DFT results

[a hydrogen-like model (on r2SCAN's band mass)] HgCu2GeTe2S2 in Fmm2, no. 42, Cu monovacancy (remark: a hydrogen-like estimate): EA − E_VBM of the defect (HSE06) = 0.02 eV, min(ET − EV, EC − ET) for the deepest defect level in HSE06 = 0.02 eV
[the study of a defect in HSE06 (with r2SCAN+rVV10's lattice and size correction)] In8SbAs7 in F-43m, Mn on In's site: EA − E_VBM of the defect (HSE06) = 0.16 eV, min(ET − EV, EC − ET) for the deepest defect level in HSE06 = 0.09 eV
[the study of a defect in HSE06 (in r2SCAN+rVV10's lattice)] orthorhombic LuLaO3, F dopant on an O site: EA − E_VBM of the defect (HSE06) = 5.34 eV, min(ET − EV, EC − ET) for the deepest defect level in HSE06 = 1.07 eV, dopant donor level below the CBM (HSE06) = 1.07 eV
[the study of a defect in HSE06 (with r2SCAN+rVV10's lattice and size correction)] WSeS in P-3m1, interstitial H: EA − E_VBM of the defect (HSE06) = 1.26 eV, min(ET − EV, EC − ET) for the deepest defect level in HSE06 = 0.36 eV, EC − ED of interstitial hydrogen (HSE06) = 0.36 eV, HSE06 defect formation energy of interstitial hydrogen in the +1 charge state (Fermi level at the VBM, H2 gas reservoir) = 1.40 eV
[the study of a defect in HSE06 (with r2SCAN's lattice and size correction)] ordered Ba0.25Sr0.75TiO3 in I4mm, no. 107, As dopant on a Ti site: EA − E_VBM of the defect (HSE06) = 3.05 eV, min(ET − EV, EC − ET) for the deepest defect level in HSE06 = 0.42 eV, As donor level below the conduction band minimum (HSE06) = 0.42 eV
[the study of a defect in HSE06 (with r2SCAN+rVV10's lattice and size correction)] Al2MgS4 in R-3m, no. 166, Br dopant on a S site: EA − E_VBM of the defect (HSE06) = 2.46 eV, min(ET − EV, EC − ET) for the deepest defect level in HSE06 = 0.57 eV, Br donor level below the conduction band minimum (HSE06) = 0.57 eV
[the study of a defect in HSE06 (on r2SCAN+rVV10's structures)] Hf2CsI9 in P2/c, no. 13, Nb dopant on a Hf site: EA − E_VBM of the defect (HSE06) = 1.91 eV, min(ET − EV, EC − ET) for the deepest defect level in HSE06 = 0.95 eV, dopant donor level below the CBM (HSE06) = 2.02 eV
[the study of a defect in HSE06 (with r2SCAN's lattice and size correction)] Bi2O2S in Pnnm, no. 58, Cr dopant on a Bi site: EA − E_VBM of the defect (HSE06) = 1.07 eV